Simulation summary

compound & case & method & remark & log10 of the rate constant of the reaction from the adsorbed state in s⁻¹ (250 °C) \\
\hline
non-crystalline HfO2 with 6.7 surface OH groups per square nanometer & reaction O-H* + Hf(OtBu)4 → O-Hf(OtBu)3* + tBuOH (Hf(OtBu)4 = tetrakis(tert-butoxo)hafnium) at a full inhibitor layer of (dimethylamino)trimethylsilane (bound by SiMe3(NMe2) + H* → SiC3H9* + C2H7N; 2.5 per nm²), 1.19 nm² slab cell, gas phase at 10 Pa & transition-state theory on HSE06-D3(BJ)//r2SCAN+rVV10 & not checked against measurements; a surface atom is drawn up, over an unknown barrier; an unconfirmed saddle; crowded by its periodic images; one patch of a glass that a learned potential made; the top may be a constrained point on the way into the layer; with estimated vibrations & -4.3 \\
Cl-terminated α-cristobalite SiO2(101) (4.9 Cl/nm²) & reaction RuCp2 → Ru(C5H5)* + C5H5* (opening one of the surface's Si-O bonds; RuCp2 = bis(cyclopentadienyl)ruthenium), 1.63 nm² slab cell, gas phase at 10 Pa & transition-state theory on optB88-vdW//r2SCAN+rVV10 & r2SCAN+rVV10 missed its lab check on sticking probabilities; other bonds change too; with estimated vibrations & -43.0 \\